{"formula": "intergranular diffusion of oxygen along the Σ3(112)[1-10] symmetrical tilt boundary of bcc tantalum", "xc": "DFT-r2SCAN", "remark": "this method missed its lab check", "diffusion barrier of interstitial O along [1-10] [eV]": 1.49, "diffusion barrier of interstitial O along [11-1] [eV]": 1.46}
{"formula": "gas-phase abstraction by Cl from Ir(N,N'-dimethylacetamidinate)(CO)₂, giving Ir(CH₃NC(CH₂)NCH₃)(CO)₂ + HCl", "case": "Me-amd: N,N'-dimethylacetamidinate", "xc": "PBE0-D3(BJ)//ωB97X-D3(BJ)", "remark": "the same calculation in ωB97M-V missed its lab check on transition metals' reaction enthalpies", "enthalpy change of the reaction at 298 K [kJ/mol]": -37.7}